DFT-r2SCAN predicts that a neutral native Ir interstitial in tetragonal Al1 Ir2 Nb1 Sr1 (I-4m2, no. 119) (25-atom simulation cell) has a largest host-atom relaxation distance of 0.524 Å.
DFT-r2SCAN predicts that neutral interstitial O in rhombohedral Cu1 K4 Rb1 Sb2 (R-3m, no. 166) (32-atom simulation cell) has a largest host-atom relaxation distance of 0.406 Å.
DFT-r2SCAN predicts that neutral interstitial H in rhombohedral Ca2 Ir3 Si1 (R-3m, no. 166) (24-atom simulation cell) has a largest host-atom relaxation distance of 0.104 Å.
DFT-r2SCAN predicts that a neutral Zn monovacancy (next to 1 Y, 6 Zn and 7 Zr) in orthorhombic Y1 Zn6 Zr5 (Immm, no. 71) (24-atom simulation cell) has a largest host-atom relaxation distance of 0.122 Å.